Simulation summary

Ga₃GeNb₁₂ (Pmmm, no. 47) was studied in DFT-r2SCAN, where its wavelength at the reflectance minimum equals 470 nm and its reflectance R(λ_dip) equals 52 %.
F₆K₂LiRu (I4/mmm, no. 139) was studied in DFT-r2SCAN, where its volume equals 13.1 A^3/atom.
Au₄TiZn₃ (P4/mmm, no. 123) was studied in DFT-r2SCAN, where its NN Au–Zn separation equals 2.75 angstrom and its NN Ti–Au separation equals 2.75 angstrom.
Within DFT-r2SCAN, Ca₁₀FSi₆ (I-42m, no. 121) is found to have a NN Ca–F separation of 2.34 angstrom, a distance between nearest silicon atoms of 2.41 angstrom and a NN Ca–Si separation of 3.05 angstrom.